Relaxed structures from a DFT study of the In vacancy at the P core of the 90° Shockley partial in InP (F-43m)

They can include metastable forms and reference structures, such as a clean host or a free molecule. Learned potentials proposed many of the starting structures, and made any amorphous part.

The defect in the dipole's cell (In287P288, net moment 1 μB), relaxed in r2SCAN:
575
Lattice="20.4103 -20.5032 0.021 22.9027 20.5032 -0.0398 0 0 16.707" pbc="T T T"
P 11.415 -10.693 0.024
P 21.124 -7.26 0.001
In 30.626 -6.519 0.014
In 8.949 -6.388 0.015
In 23.532 -6.4 0
P 30.547 -3.966 -0.003
P 8.85 -3.825 0.014
In 3.966 -2.994 0.007
In 18.913 -2.983 -0.004
In 26.066 -2.961 -0.004
In 29.168 0.311 0.021
In 1.127 0.424 0.004
In 8.188 0.415 0.044
P 22.088 2.994 -0.009
In 17.385 3.918 -0.005
In 24.524 3.852 0.002
P 24.618 6.41 -0.004
P 17.442 6.463 0.007
In 27.058 7.223 0.024
In 34.313 7.216 -0.001
In 19.839 7.296 -0.004
P 12.649 9.815 -0.009
P 19.84 9.85 0.007
P 27.065 9.794 -0.004
In 15.034 10.677 0.039
In 22.244 10.694 -0.008
In 29.486 10.652 0.01
P 29.442 13.224 -0.019
P 22.182 13.254 -0.011
In 17.366 14.097 0.021
In 24.593 14.093 -0.019
P 24.456 16.653 -0.033
In 19.633 17.517 -0.019
P 37.654 -3.84 0.06
P 3.558 -0.449 0.06
In 31.954 3.664 0.077
P 31.913 6.27 0.072
P 14.98 13.239 0.101
In 32.948 -3.47 0.182
In 14.554 0.611 0.185
P 33.835 0.219 1.324
In 12.035 0.607 1.488
P 35.99 -0.282 1.845
P 12.743 -3.727 1.933
In 12.664 -6.313 2.032
In 25.37 0.43 1.991
P 33.383 2.343 1.972
P 11.435 3.053 2.016
In 35.651 3.733 2.047
In 6.767 3.9 2.034
In 9.076 7.296 2.032
P 17.646 -17.49 2.091
In 20.054 -16.644 2.096
P 19.924 -14.091 2.093
P 27.097 -14.058 2.068
In 15.029 -13.268 2.1
In 22.326 -13.242 2.091
P 15.036 -10.687 2.092
P 22.281 -10.687 2.088
P 29.459 -10.665 2.077
In 31.865 -9.858 2.092
In 10.211 -9.788 2.12
In 17.458 -9.824 2.094
In 24.678 -9.83 2.09
P 17.506 -7.256 2.098
P 24.697 -7.28 2.088
P 31.84 -7.313 2.098
P 10.228 -7.193 2.099
In 19.931 -6.404 2.091
In 27.095 -6.438 2.092
P 27.166 -3.896 2.076
P 5.223 -3.833 2.106
P 20.077 -3.842 2.095
In 22.502 -2.968 2.079
In 29.516 -2.953 2.111
In 7.643 -2.935 2.14
In 15.264 -2.938 2.06
In 36.404 -2.872 2.071
P 30.32 -0.578 2.059
P 15.878 -0.44 2.117
P 22.919 -0.429 2.056
In 4.79 0.429 2.132
In 18.262 0.446 2.101
In 40.868 0.466 2.057
P 4.408 2.975 2.073
P 18.512 2.999 2.082
P 25.764 2.973 2.064
In 28.27 3.76 2.062
In 20.916 3.862 2.082
In 13.796 3.963 2.053
P 28.301 6.339 2.088
P 35.518 6.316 2.082
P 21.011 6.42 2.084
P 13.848 6.495 2.082
In 16.249 7.298 2.093
In 23.422 7.273 2.083
P 16.239 9.848 2.116
P 23.443 9.835 2.081
P 30.716 9.776 2.083
In 18.634 10.694 2.092
In 25.864 10.673 2.083
P 25.815 13.241 2.072
P 18.574 13.251 2.095
In 20.97 14.1 2.077
In 28.233 14.104 2.075
P 20.829 16.656 2.068
In 23.223 17.51 2.055
P 22.863 20.06 2.052
In 34.196 -6.395 2.218
In 30.767 7.172 2.222
P 7.248 -0.389 2.254
P 34.066 -3.779 2.369
P 12.324 -0.43 3.875
In 28.811 0.249 3.926
P 37.628 -3.807 4.137
In 11.627 -2.904 4.09
P 26.396 -0.499 4.12
P 39.601 -0.408 4.091
In 37.147 0.504 4.074
P 29.427 2.736 4.143
P 14.934 2.99 4.121
P 7.895 3.105 4.144
In 24.543 3.842 4.144
In 39.338 3.873 4.144
In 10.279 3.958 4.117
P 10.269 6.495 4.122
P 24.437 16.64 4.145
In 19.601 17.547 4.132
P 21.245 -17.518 4.185
In 23.64 -16.658 4.184
P 16.296 -14.08 4.183
P 23.519 -14.105 4.18
In 18.71 -13.235 4.18
In 25.91 -13.246 4.173
P 11.427 -10.702 4.187
P 18.677 -10.679 4.178
P 25.861 -10.696 4.175
In 28.256 -9.859 4.17
In 13.823 -9.78 4.171
In 21.087 -9.831 4.177
P 21.12 -7.276 4.176
P 28.25 -7.32 4.178
P 13.856 -7.189 4.151
In 30.653 -6.536 4.197
In 16.3 -6.367 4.182
In 23.523 -6.416 4.174
In 9.026 -6.265 4.191
P 30.595 -4.02 4.159
P 23.638 -3.866 4.171
P 16.418 -3.799 4.19
P 9.059 -3.65 4.196
In 3.939 -3.005 4.185
In 18.884 -2.962 4.178
In 26.04 -3.023 4.163
P 3.557 -0.456 4.178
P 19.339 -0.427 4.227
In 1.151 0.434 4.16
In 14.72 0.422 4.202
In 21.78 0.443 4.175
In 31.995 2.166 4.239
P 22.106 2.991 4.162
P 36.911 3.032 4.163
In 17.324 3.856 4.163
P 31.935 6.054 4.175
P 17.411 6.416 4.177
P 24.632 6.407 4.159
In 27.071 7.229 4.156
In 34.198 7.195 4.154
In 12.663 7.316 4.168
In 19.812 7.268 4.17
P 19.826 9.826 4.172
P 27.096 9.812 4.159
P 12.643 9.856 4.173
In 15.036 10.69 4.195
In 22.23 10.679 4.167
In 29.525 10.692 4.164
P 14.994 13.247 4.244
P 22.172 13.239 4.162
P 29.51 13.285 4.154
In 17.369 14.131 4.162
In 24.58 14.082 4.156
In 32.784 -2.848 4.449
In 8.358 0.591 4.373
P 32.091 -0.413 5.287
In 10.874 0.6 5.675
P 30.027 -0.641 6.041
In 30.768 7.162 6.141
P 36.116 -0.475 6.176
In 40.849 0.444 6.176
In 25.365 0.451 6.237
P 11.444 3.05 6.178
P 25.749 2.988 6.232
In 28.238 3.784 6.192
In 13.834 3.883 6.22
In 20.909 3.851 6.244
P 13.843 6.437 6.236
P 28.294 6.355 6.229
P 35.549 6.414 6.232
In 9.074 7.289 6.223
In 23.422 7.26 6.243
P 30.717 9.771 6.246
In 25.861 10.658 6.24
P 18.568 13.245 6.239
P 25.806 13.224 6.24
In 20.963 14.103 6.244
In 28.222 14.081 6.235
P 20.813 16.662 6.217
In 23.212 17.516 6.226
P 22.874 20.071 6.206
P 17.628 -17.508 6.277
In 20.04 -16.656 6.275
P 19.914 -14.1 6.271
P 27.094 -14.065 6.274
In 15.059 -13.225 6.266
In 22.319 -13.25 6.27
P 15.051 -10.656 6.255
P 22.278 -10.693 6.267
P 29.455 -10.671 6.261
In 31.854 -9.852 6.287
In 10.212 -9.796 6.262
In 17.473 -9.815 6.265
In 24.675 -9.833 6.26
P 17.519 -7.253 6.257
P 24.694 -7.283 6.264
P 31.836 -7.314 6.297
P 10.227 -7.199 6.275
In 27.095 -6.455 6.269
In 19.94 -6.401 6.263
In 34.196 -6.417 6.345
In 12.661 -6.315 6.261
P 5.202 -3.862 6.262
P 27.157 -3.911 6.27
P 20.083 -3.844 6.258
P 12.732 -3.724 6.269
In 29.553 -3.146 6.272
In 22.506 -2.972 6.262
In 36.485 -3.009 6.266
In 7.614 -2.948 6.262
In 15.235 -2.917 6.3
P 7.023 -0.446 6.315
P 22.94 -0.436 6.26
In 4.644 0.427 6.294
In 18.12 0.447 6.306
P 4.398 2.982 6.257
P 18.493 2.992 6.252
In 6.768 3.891 6.26
In 35.658 3.861 6.263
P 21.007 6.413 6.254
In 16.233 7.289 6.26
P 16.23 9.844 6.276
P 23.439 9.823 6.251
In 18.628 10.688 6.251
P 34.121 -3.862 6.392
P 15.654 -0.376 6.416
P 33.295 2.838 6.423
In 33.841 0.409 7.002
P 10.576 -0.447 8.048
In 29.076 0.416 8.236
In 37.361 0.412 8.204
In 25.901 -13.204 8.348
In 13.833 -9.81 8.349
In 28.276 -9.819 8.348
P 13.885 -7.235 8.328
In 16.322 -6.398 8.35
P 37.671 -3.914 8.342
P 16.467 -3.84 8.347
In 26.075 -2.965 8.349
In 11.267 -2.927 8.261
P 19.349 -0.443 8.346
P 26.595 -0.44 8.287
P 39.753 -0.447 8.298
In 21.762 0.451 8.328
P 29.402 2.948 8.322
P 36.892 2.947 8.345
P 7.946 2.983 8.324
P 22.093 2.997 8.335
P 15.005 3.12 8.334
In 10.301 3.905 8.278
In 17.387 3.922 8.341
In 24.53 3.854 8.315
In 39.301 3.859 8.332
P 31.89 6.334 8.345
P 10.264 6.449 8.301
P 24.623 6.411 8.334
P 17.441 6.468 8.346
In 27.065 7.221 8.311
In 34.308 7.229 8.332
In 12.663 7.265 8.324
In 19.839 7.302 8.341
P 12.648 9.805 8.335
P 27.067 9.792 8.332
P 19.834 9.856 8.344
In 29.492 10.64 8.327
In 22.241 10.693 8.337
P 29.443 13.215 8.329
P 22.176 13.253 8.333
In 17.379 14.047 8.342
In 24.589 14.09 8.329
P 24.448 16.65 8.314
In 19.624 17.5 8.321
P 21.239 -17.525 8.362
In 23.63 -16.659 8.364
P 16.285 -14.087 8.358
P 23.521 -14.101 8.358
In 18.703 -13.237 8.359
P 11.414 -10.683 8.367
P 18.674 -10.675 8.357
P 25.874 -10.657 8.35
In 21.087 -9.823 8.355
P 21.126 -7.262 8.356
P 28.295 -7.27 8.357
In 8.948 -6.389 8.362
In 23.534 -6.4 8.353
In 30.693 -6.433 8.384
P 30.78 -3.877 8.379
P 8.849 -3.827 8.367
P 23.668 -3.84 8.353
In 3.962 -2.998 8.359
In 18.911 -2.98 8.351
P 3.559 -0.452 8.416
In 1.129 0.423 8.365
In 8.186 0.413 8.396
In 31.874 3.756 8.393
In 15.03 10.674 8.366
P 14.979 13.228 8.405
In 14.554 0.61 8.537
In 33.187 -3.085 8.633
P 33.956 -0.65 9.378
In 12.038 0.604 9.834
P 36.041 -0.633 10.161
P 12.742 -3.725 10.286
P 17.643 -17.508 10.444
In 20.049 -16.648 10.449
P 19.921 -14.095 10.444
P 27.091 -14.065 10.422
In 15.032 -13.27 10.449
In 22.324 -13.241 10.443
P 15.034 -10.688 10.444
P 22.285 -10.684 10.44
P 29.449 -10.682 10.431
In 31.857 -9.9 10.441
In 17.458 -9.826 10.446
In 24.683 -9.821 10.44
P 31.841 -7.368 10.449
P 24.711 -7.267 10.439
In 19.931 -6.403 10.444
In 27.11 -6.42 10.438
In 12.663 -6.31 10.383
P 27.21 -3.865 10.431
P 20.075 -3.841 10.449
In 22.498 -2.963 10.432
In 29.606 -3.035 10.444
In 15.263 -2.934 10.412
P 30.054 -0.503 10.393
P 22.921 -0.424 10.419
In 25.366 0.446 10.362
In 40.852 0.446 10.412
P 4.409 2.97 10.425
P 11.436 3.048 10.367
P 18.515 3.005 10.431
P 25.715 2.99 10.415
In 35.547 3.716 10.427
In 28.177 3.816 10.425
In 6.766 3.894 10.386
In 20.92 3.868 10.429
In 13.798 3.957 10.403
P 35.514 6.314 10.417
P 21.012 6.428 10.433
P 28.255 6.38 10.428
P 13.848 6.487 10.431
In 30.694 7.215 10.444
In 9.07 7.282 10.383
In 16.251 7.29 10.437
In 23.428 7.272 10.427
P 16.238 9.837 10.449
P 23.44 9.835 10.43
P 30.711 9.8 10.434
In 18.635 10.68 10.442
In 25.863 10.668 10.423
P 18.573 13.232 10.444
P 25.812 13.236 10.421
In 20.966 14.09 10.428
In 28.232 14.093 10.423
P 20.825 16.646 10.414
In 23.22 17.502 10.405
P 22.854 20.052 10.407
In 10.215 -9.779 10.457
P 17.507 -7.257 10.451
P 10.226 -7.188 10.451
P 5.22 -3.842 10.457
In 36.519 -3.147 10.471
In 7.64 -2.939 10.492
P 15.881 -0.437 10.469
In 4.791 0.424 10.486
In 18.264 0.45 10.453
In 34.217 -6.535 10.568
P 7.248 -0.394 10.607
P 33.037 2.879 10.562
P 34.165 -4.006 10.759
In 32.35 0.427 11.076
P 12.322 -0.429 12.224
In 11.627 -2.904 12.443
P 39.568 -0.433 12.438
In 28.838 0.409 12.433
In 37.077 0.425 12.407
P 21.249 -17.524 12.532
In 23.642 -16.66 12.534
P 16.285 -14.103 12.531
P 23.514 -14.108 12.531
In 25.906 -13.252 12.525
In 18.703 -13.247 12.531
P 11.42 -10.679 12.542
P 18.675 -10.687 12.529
P 25.853 -10.702 12.527
In 28.248 -9.873 12.522
In 13.831 -9.773 12.523
In 21.086 -9.831 12.528
P 21.126 -7.272 12.526
P 28.239 -7.334 12.527
P 13.854 -7.185 12.504
In 30.65 -6.598 12.537
In 16.301 -6.366 12.534
In 23.529 -6.403 12.522
In 9.025 -6.266 12.545
P 30.629 -4.077 12.505
P 16.416 -3.798 12.543
P 23.656 -3.847 12.515
P 9.058 -3.653 12.55
In 3.938 -3.011 12.536
In 18.881 -2.959 12.53
In 26.058 -2.983 12.507
P 3.556 -0.462 12.53
P 26.438 -0.442 12.492
In 1.15 0.428 12.509
In 21.775 0.448 12.533
P 29.369 2.933 12.533
P 14.936 2.99 12.475
P 22.094 2.997 12.519
P 36.871 2.971 12.49
P 7.894 3.098 12.496
In 39.305 3.84 12.48
In 10.279 3.947 12.468
In 17.327 3.858 12.515
In 24.524 3.853 12.514
P 17.411 6.419 12.53
P 24.628 6.416 12.518
P 10.265 6.482 12.472
In 34.315 7.237 12.505
In 12.661 7.293 12.521
In 19.814 7.269 12.525
In 27.06 7.254 12.526
P 12.645 9.828 12.525
P 19.821 9.829 12.535
P 27.087 9.827 12.518
In 22.228 10.676 12.522
In 29.515 10.69 12.527
P 22.167 13.235 12.519
P 29.509 13.282 12.51
In 24.578 14.075 12.509
P 24.434 16.635 12.497
In 19.633 17.531 12.499
P 37.692 -3.894 12.585
P 19.336 -0.424 12.582
In 14.718 0.422 12.552
In 31.854 3.787 12.635
P 31.885 6.357 12.578
In 15.053 10.617 12.56
P 15.028 13.155 12.605
In 17.394 14.057 12.551
In 8.358 0.584 12.727
In 32.894 -3.081 12.804
P 32.255 -0.621 13.57
In 10.874 0.598 14.028
P 30.166 -0.635 14.361
In 29.521 -3.117 14.534
In 40.84 0.438 14.514
P 11.444 3.047 14.533
P 17.635 -17.512 14.605
In 20.045 -16.658 14.615
P 19.913 -14.101 14.623
P 27.09 -14.072 14.625
In 22.317 -13.251 14.62
In 15.083 -13.216 14.619
P 22.273 -10.693 14.619
P 29.449 -10.686 14.611
P 15.054 -10.649 14.608
In 31.853 -9.883 14.636
In 10.217 -9.793 14.639
In 17.477 -9.811 14.616
In 24.67 -9.834 14.611
P 24.686 -7.282 14.614
P 31.834 -7.345 14.649
P 10.226 -7.199 14.631
P 17.521 -7.25 14.608
In 27.084 -6.451 14.608
In 19.943 -6.4 14.613
In 12.662 -6.315 14.617
P 5.202 -3.862 14.615
P 27.138 -3.902 14.606
P 20.084 -3.842 14.606
P 12.731 -3.724 14.622
In 22.508 -2.971 14.609
In 7.614 -2.949 14.616
P 36.107 -0.477 14.572
P 22.937 -0.434 14.615
In 4.644 0.424 14.645
In 25.36 0.452 14.615
P 4.397 2.978 14.609
P 18.49 2.994 14.609
P 25.711 2.993 14.613
In 28.174 3.809 14.627
In 6.766 3.885 14.612
In 13.833 3.88 14.576
In 20.906 3.853 14.607
In 35.659 3.873 14.597
P 13.843 6.433 14.596
P 21.006 6.414 14.612
P 28.254 6.376 14.626
P 35.569 6.425 14.595
In 9.072 7.275 14.573
In 16.237 7.274 14.627
In 23.421 7.262 14.61
P 23.437 9.824 14.609
P 30.71 9.793 14.628
In 18.631 10.68 14.629
In 25.857 10.659 14.611
P 18.575 13.238 14.648
P 25.804 13.225 14.598
In 20.969 14.1 14.608
In 28.221 14.082 14.592
P 20.826 16.659 14.593
In 23.222 17.514 14.586
P 22.869 20.067 14.553
In 34.227 -6.539 14.698
In 36.517 -3.004 14.663
In 15.234 -2.917 14.654
P 7.024 -0.448 14.671
In 18.114 0.449 14.659
P 33.258 2.943 14.694
In 30.695 7.204 14.69
P 16.236 9.826 14.66
P 34.186 -3.977 14.779
P 15.649 -0.375 14.77
In 33.843 0.509 15.324
P 10.579 -0.446 16.406
In 11.268 -2.927 16.618
P 26.627 -0.451 16.627
In 37.398 0.479 16.555
P 36.946 3.005 16.644
In 10.302 3.908 16.632
P 21.234 -17.525 16.711
In 23.627 -16.664 16.716
P 16.301 -14.064 16.715
P 23.514 -14.108 16.71
In 18.717 -13.224 16.714
In 25.894 -13.218 16.7
P 18.678 -10.665 16.71
P 25.855 -10.675 16.702
In 28.256 -9.857 16.697
In 13.833 -9.813 16.706
In 21.09 -9.819 16.709
P 28.236 -7.314 16.703
P 13.885 -7.237 16.681
In 16.322 -6.4 16.703
P 16.468 -3.842 16.699
P 23.662 -3.843 16.699
P 19.342 -0.445 16.697
P 39.768 -0.433 16.652
In 21.754 0.448 16.682
P 29.457 2.879 16.663
P 7.946 2.985 16.679
P 15.001 3.12 16.692
In 39.35 3.889 16.662
P 10.265 6.452 16.657
In 12.663 7.272 16.683
